Calculated properties

According to LDA, Hf3Bi (space group Pm-3n) has an electronic density of states near the Fermi level (within about 0.2 eV) of 1.217 states/eV per atom.
At the HSE06 level, Ru2Ni (space group P-3m1) (+0.8% equibiaxial strain in (0001)) shows an electronic density of states near the Fermi level (within about 0.2 eV) of 0.948 states/eV per atom and a mean magnitude of the group velocity on the Fermi surface of 5.125 10⁵ m/s.
According to r2SCAN, CuGeNS (space group P63mc) has an electronic density of states near the Fermi level (within about 0.2 eV) of 0.110 states/eV per atom.
At the PBEsol level, BaRh2GeAs (space group I4mm) (+3% biaxial strain in (001), no Poisson relaxation) shows an electronic density of states near the Fermi level (within about 0.2 eV) of 0.572 states/eV per atom, a strain energy per atom of 24.60 meV atom⁻¹ and a mean in-plane stress σ_∥ (positive = tensile) of 5.687 GPa.
According to vdW-DF2, La2PdCuZn4 (space group Amm2) has an electronic density of states near the Fermi level (within about 0.2 eV) of 0.613 states/eV per atom.
According to LDA, Pt3Se2 (space group R32) has an electronic density of states near the Fermi level (within about 0.2 eV) of 0.373 states/eV per atom.
According to LDA, TaMoS3Te (space group P3m1) has an electronic density of states near the Fermi level (within about 0.2 eV) of 0.721 states/eV per atom and a largest atomic spin magnetic moment of 0.000 μ_B.
According to HSE06, NbInPb (space group Cmcm) (on the lattice of NbInSn) has an electronic density of states near the Fermi level (within about 0.2 eV) of 0.241 states/eV per atom.
At the PBEsol level, Y2CuAl3 (space group Cm) shows an electronic density of states near the Fermi level (within about 0.2 eV) of 0.668 states/eV per atom, a Hill-averaged shear modulus G_H of 53.59 GPa, a Hill-averaged Young's modulus of 132.2 GPa, a Drude plasma energy ħω_p averaged over directions of 3.203 eV, a bulk resistivity × MFP, directional mean of 17.78 10⁻¹⁶ Ω m² and a Poisson's ratio ν_H in the Hill approximation of 0.233.
At the r2SCAN level, ReMo2Mn (space group F-43m) (remark: not the ground state; doubtful) shows an electronic density of states near the Fermi level (within about 0.2 eV) of 0.522 states/eV per atom, a mean magnitude of the group velocity on the Fermi surface of 2.858 10⁵ m/s, a spin polarization around the Fermi energy of 35.47 % and a largest atomic spin magnetic moment of 3.224 μ_B.
According to OFR2, BaSr2Cu (space group P4mm) has an electronic density of states near the Fermi level (within about 0.2 eV) of 1.060 states/eV per atom.
At the TM level, ScTaAg (space group P4/nmm) shows an electronic density of states near the Fermi level (within about 0.2 eV) of 0.811 states/eV per atom.